Computed values

| Formula | System | Method | Remark | Harmonic wavenumber of the band's lowest mode [cm-1] | Harmonic wavenumber of the band's highest mode [cm-1] |
|---|---|---|---|---|---|
| α-cristobalite SiO₂(101) surface with 4.9 single silanol groups per nm² | band of the Si-O stretch of OH bonded to Si (mixed with the bend of OH bonded to Si; motion of the slab's own bonds; 5 modes per cell) at the reacting site before the step O-H* + Hf(NEt2)4 → O-Hf(NEt2)3* + HNEt2, 1.6 nm² cell | r2SCAN+rVV10 | such values missed their lab check in r2SCAN+rVV10 | 891 | 957 |